the aqueous half-reaction [TiCl3(OH)(H2O)2] + e⁻ ⇌ [TiCl3(OH)(H2O)2]⁻ by LC-ωPBE-D3(BJ)/SMD//B3LYP-D4 with no outer waters and a literature proton hydration energy (remark: the same calculation in ωB97M-V/SMD missed its lab check; the method's mean absolute error on like measurements is 0.44 V) -> standard electrode potential vs SHE 0.32 V
aqueous half-reaction [Ir(NH3)2(H2O)4]⁴⁺ + e⁻ ⇌ [Ir(NH3)2(H2O)4]³⁺ by PBE0-D3(BJ)/SMD//B3LYP-D4 with 12 explicit outer waters (remark: the method's mean absolute error on like measurements is 0.19 V; a species often fell apart among outer waters) -> standard electrode potential vs SHE 1.89 V
the aqueous half-reaction [PtCl2(OH)2(H2O)2] + 2 e⁻ ⇌ [PtCl2(OH)2]²⁻ + 2 H2O by ωB97M-V/SMD//B3LYP-D4 with 12 explicit outer waters plus a DLPNO-CCSD(T) correction found without them (remark: the method's mean absolute error on like measurements is 0.08 V) -> standard electrode potential vs SHE 0.67 V
aqueous half-reaction [CeF2(H2O)7]²⁺ + e⁻ ⇌ [CeF2(H2O)6]⁺ + H2O by PBE0-D3(BJ)/SMD//B3LYP-D4 with no outer waters and a literature proton hydration energy (remark: the same calculation in ωB97M-V/SMD missed its lab check; the method's mean absolute error on like measurements is 0.38 V) -> standard electrode potential vs SHE 1.76 V
aqueous [TiF$_3$(OH)(H$_2$O)$_2$] + e⁻ = [TiF$_3$(OH)(H$_2$O)$_2$]⁻ by LC-ωPBE-D3(BJ)/SMD//B3LYP-D4 with no outer waters and a literature proton hydration energy (remark: the same calculation in ωB97M-V/SMD missed its lab check; the method's mean absolute error on like measurements is 0.44 V) -> standard electrode potential vs SHE -0.63 V
redox pair [TiF$_3$(H$_2$O)$_3$]⁺/[TiF$_3$(H$_2$O)$_3$]⁰ (aqueous, n = 1) by PBE0-D3(BJ)/SMD//B3LYP-D4 with no outer waters and a literature proton hydration energy (remark: the same calculation in ωB97M-V/SMD missed its lab check; the method's mean absolute error on like measurements is 0.38 V) -> standard electrode potential vs SHE 0.06 V
the aqueous half-reaction [WOCl2(OH)(H2O)2] + H⁺ + e⁻ ⇌ [WCl2(OH)2(H2O)2] by r2SCAN-D4/SMD//B3LYP-D4 with 12 explicit outer waters (remark: the method's mean absolute error on like measurements is 0.30 V) -> standard electrode potential vs SHE -0.76 V
aqueous half-reaction [TiOCl$_2$(H$_2$O)$_3$] + H⁺ + e⁻ ⇌ [TiCl$_2$(OH)(H$_2$O)$_3$] by ωB97M-V/SMD//B3LYP-D4 with no outer waters (remark: this method missed its lab check; the method's mean absolute error on like measurements is 0.49 V; a structure keeps a stray imaginary mode) -> standard electrode potential vs SHE 0.28 V
electrode reaction [WOF$_5$]⁻ + H⁺ + e⁻ ⇄ [WF$_5$(OH)]⁻ (aqueous) by ωB97M-V/C-PCM//B3LYP-D4 with no outer waters (remark: the same calculation in ωB97M-V/SMD missed its lab check) -> standard electrode potential vs SHE -0.45 V
the aqueous half-reaction [TeO2F(OH)3]²⁻ + 2 H⁺ + 2 e⁻ ⇌ [TeO2F(OH)]²⁻ + 2 H2O by PBE0-D3(BJ)/SMD//B3LYP-D4 with 12 explicit outer waters (remark: the method's mean absolute error on like measurements is 0.19 V) -> standard electrode potential vs SHE 1.06 V